Q: What does r²SCAN+rVV10 give for the band of the bend of NH bonded to two Si (2 modes per cell) at the reacting site before the step N-H* + SiH2I2 → N-SiH2I* + HI on β-Si3N4(0001) with NH2 and NH coverages of 6.0 and 6.0 nm⁻² (1.5 nm² cell) (remark: not checked against measurements)?
A: The IIR per cell (E ⊥ surface) is 20 km/mol.

Task: estimate the DFT-HSE06 result for cobalt on the boron site in cubic boron arsenide in F-43m (net spin 2 μB at charge 0 and 3 μB at charge -1).
Answer: acceptor level (0/−) above Ev 0.34 eV and acceptor level (0/−) below Ec 1.48 eV

Q: What does PBEsol at r²SCAN's lattice give for a defect pair of manganese on the gallium site and the hydrogen interstitial in wurtzite gallium(III) nitride in P63mc (charge 0, C3v symmetry, local vibrational mode: the 3rd highest of 3, mostly of atoms other than the defect's H, in a phonon gap) (remark: its lab check passed, but had no case like this)?
A: The harmonic vibrational frequency is 480 1/cm.

Task: estimate the DFT-PBEsol result for the [010] step on the (100) surface of metallic rhodium in Fm-3m (unreconstructed, one layer high, from the vicinal (301) surface with terraces 5.7 Å wide).
Answer: E_step(unrelaxed) − E_step(relaxed) per step period 77 meV, number of missing neighbors within 3.20 Å per step period, in excess of those of the terraces 2, period along the step edge 3.77 Å and height of the surface step 1.89 Å

Task: estimate the RPBE//rev-vdW-DF2 result for COOH(ads) → COH(ads) + O(ads) on the Mo(321) surface.
Answer: transition-state energy relative to the adsorbed reactant 0.95 eV

Task: estimate the ωB97M-V//r²SCAN+rVV10 result for GaEt3 adsorbed on bare monoclinic HfO2(-111) (coverage 0.76 per nm², intact) (remark: not checked against measurements).
Answer: ΔE_ads (negative means binding) -1.96 eV

Task: estimate the DFT-HSE06 result for substitutional defect Te_Se in an unsupported 1T-SnSe2 sheet one monolayer thick (remark: the defect holds the carrier little better than the perfect sheet does; such values missed their lab check).
Answer: transition level (2+/0) above Ev 0.11 eV, transition level (2+/0) below Ec 1.41 eV and defect level ε(+2/0) with respect to the vacuum level -6.47 eV

Q: What does r²SCAN+rVV10 give for the etch reaction CoCl2(s) + 2 NH3(g) → CoCl2(NH3)2(g) of bulk CoCl2 crystal in R-3m (remark: another spin state is close in energy)?
A: The overall reaction energy, normalized per atom removed is -0.05 eV.